Calculated properties

crystal & symmetry & method & static dielectric constant ε0 \\
\hline
PdP₂ & #15 & r²SCAN & 19.8 \\